Within HSE, the complex formed by a Ca-on-Ga substitution and a Be-on-Ga substitution in GaN (charge -1, spin 1/2, about C1 symmetry, nucleus: Ga with 4 N at 1.92 to 1.96 Å, 1.96 Å from the atom with the most spin) (remark: the sign means little, as η is near 1) is found to have a CQ(⁶⁹Ga) of -12.8 MHz and a nuclear quadrupole coupling asymmetry η of 0.92. N2O adsorbed on Ru(0001) precovered with 2.9 tmm per nm² (1.02 nm² cell, tmm: trimethylenemethane) was studied in RPBE//rev-vdW-DF2 (remark: the same calculation in rev-vdW-DF2 missed its lab check on clean surfaces; an adsorbed state may be short-lived), where its E_ads − E_ads(clean surface), positive if weaker equals 0.69 eV. an OH adlayer on Al-terminated tetragonal D0₂₃ ZrAl3(110) (1.47 nm² cell) was studied in r²SCAN+rVV10//rev-vdW-DF2 (remark: not checked against measurements; lies above a mixture of thinner and denser layers in rev-vdW-DF2), where its E_f per adsorbate at 4.1 nm⁻² (average, referenced to H2O(g) and H2(g)) equals -1.63 eV. Rh(C2H4)2 on the Al/Rh-terminated (110) surface of RhAl at an initial AlCl coverage of 5.9 nm⁻² (1.01 nm² cell) was studied in rev-vdW-DF2, where its shortest Rh-Al distance (adsorbate Rh, surface Al) equals 2.59 angstrom, its nearest-neighbour distance from adsorbate Rh to surface Rh equals 3.12 angstrom, its longest rhodium-carbon bond length in the adsorbate equals 2.31 angstrom and its C-C bond length of the adsorbed species equals 1.38 angstrom. Within optB88-vdW, MoS2 in No. 194 (2H polytype, in shear on (0001) along [2-1-10], other stresses relaxed) (remark: not checked against measurements) is found to have an engineering shear strain γ at the ideal shear strength of 7.0 %. Within r²SCAN, In on Si's site at the Si core of the Lomer edge dislocation in SiC in No. 216 (Burgers vector 1/2⟨110⟩, line along ⟨110⟩, glide plane (001), core structure: 5/7 ring, one defect per 12.3 Å of line) (remark: the crystal between the cell's cores is strongly sheared) is found to have a distance between In and its closest neighboring atom at the core, charge -1 of 2.19 angstrom, a q_Löwdin(In) at the dislocation core, defect charge q = -1 of 0.64 e, a distance from the dislocation core center to the most stable site, q = -1 of 1.8 angstrom and an excess Voronoi volume, in the undecorated dislocation core, of the lowest-energy site for defect charge -1 of 14.5 %. the gas-phase dissociative ionization e⁻ + WO2(NEt2)2 → WO(NEt2)2⁺ + O + 2 e⁻ was studied in PBE0-D3(BJ)//ωB97X-D3(BJ) (remark: not checked against measurements), where its thermodynamic threshold (T = 0 K) equals 13.15 eV. Within r²SCAN+rVV10, the band of the antisymmetric deformation of CH3 bonded to Si (6 modes per cell) at the reacting site before the step O-SiMe3* + AlCl3 → O-AlCl2* + SiMe3Cl (earlier: SiMe3(NMe2) binds at O-H and loses NMe2 as HNMe2) on hydroxylated (101) face of α-cristobalite SiO2 with 4.9 OH nm⁻² present as single silanols (1.6 nm² cell) (remark: such values missed their lab check in r2SCAN+rVV10) is found to have an intensity-weighted centroid of the harmonic frequencies of 1456 cm-1 and a harmonic frequency with H replaced by D of 1049 cm-1. single Pb atom on unsupported 1H-phase MoSe2 monolayer with one Mo atom removed (at its deepest site) was studied in r²SCAN+rVV10, where its normal distance to the central plane of the 2D layer equals 0.00 angstrom, its electrons lost by Pb according to Bader charge analysis equals 0.93 e, its Pb magnetic moment (Hirshfeld) equals 0.01 μ_B, its net spin moment equals 2 μ_B and its shortest Pb-Se distance equals 2.77 angstrom. Within ωB97M-V/SMD//B3LYP-D4 with no outer waters, [As(H2SiO4)(OH)2]- (solvent: water) (trigonal pyramidal, singlet, ligand bound by 1 O, protonated at O ×2; ligand, in any protonation state: silicate) is found to have an IAO-derived charge on the arsenic atom of 1.35 e, an IAO charge on the H2SiO4 ligand of -1.34 e, a mean q_IAO per OH ligand of -0.51 e and an IAO partial charge of the most positively charged hydrogen atom of 0.412 e. the splitting of Co(CO)3(NO)* into Co(CO)3* and NO* on the silicon-terminated (111) face of CoSi2 already carrying 8.1 adsorbed hydrogen atoms per square nanometer (1.12 nm² cell) was studied in RPBE//rev-vdW-DF2 (remark: counts from the reactant's rearranged layer; the top may be too high, as its layer is in a higher form than the reactant's; the clean surface's value is doubtful; DFT didn't follow the whole path; it binds differently on the clean surface), where its transition-state destabilization relative to the clean surface, both energies referenced to the gas (positive = less stable) equals 0.42 eV. Within r²SCAN ΔSCF, an O atom (of a hydroxyl; neighbours Ga at 1.89 Å (which has 4 O), Zn at 2.01 Å (4 O), Zn at 2.25 Å (4 O); H at 1.011 Å; 1.01 Å from the defect) at interstitial H (charge +1; as a hydroxyl; nearest metals Ga at 2.3 Å, Zn at 2.4 Å, Zn at 2.5 Å, Ga at 2.7 Å and Ga at 2.8 Å) in amorphous Ga-Zn-O with Ga:Zn = 1:1 (remark: a learned potential made the glass; without the cell's charged background, about 0.2 eV higher per unit of positive charge) is found to have an oxygen 1s core-level binding energy minus its mean value in the film without defects of 1.50 eV. one Cl atom replacing one O atom in amorphous In-Ga oxide (In:Ga atomic ratio 1:2) (mean over sites) was studied in HSE06 + transition-state theory with r²SCAN prefactors (remark: a learned potential made the glass; not checked against measurements; a lower hop is often missed; one hop doesn't show how mobile it is), where its log10 Γ for the lowest-barrier hop of Cl to another site, Γ in s⁻¹, q = +1, 100 °C equals -12.8, its log10 Γ for the lowest-barrier hop of Cl to another site, Γ in s⁻¹, q = +1, 250 °C equals -5.2 and its log10 Γ for the lowest-barrier hop of Cl to another site, Γ in s⁻¹, q = +1, 400 °C equals -1.0. The O interstitial in ordered AlSb0.75As0.25 in No. 215 (an ordered alloy) was studied in r²SCAN+rVV10 with HSE06 band edges (remark: a lower state may be missing; spin-orbit coupling matters here, and is left out), where its transition level ε(+/0) measured from the VBM equals 0.18 eV and its transition level ε(+/0) measured down from the CBM equals 1.24 eV. V_O in a-Sn-Zn-O (Sn:Zn = 1:1) (mean over sites) was studied in HISS (remark: a learned potential made the glass; not checked against measurements; some of its traps are shallow in r2SCAN, and may ionise in a larger cell), where its transition level ε(2+/0) measured down from the CBM equals 0.34 eV, its position of the +2/0 charge-state transition below the conduction band bottom, once each charge state has taken any downhill hop equals 0.08 eV and its EC − ε(+2/0), both charge states at one site equals 0.50 eV. Within HSE06 ΔSCF on r²SCAN+rVV10 geometries, a surface Cu atom (bonded to O, and to Br of the adsorbate; 0.6 Å below the adsorbate-free surface's top heavy atom) beside reacted HBr (split into Br (on Cu) and H (on O)) on bare Cu2O(111) (coverage 0.81 per nm²) (remark: its lab check passed, but had no case like this; another termination may be more stable; the surface is metastable, as it has a lower form; includes a rearrangement of the slab; other products may be lower; less sure for a transition metal in a compound) is found to have a ΔEB(Cu 2p3/2) relative to the substrate line of 0.20 eV.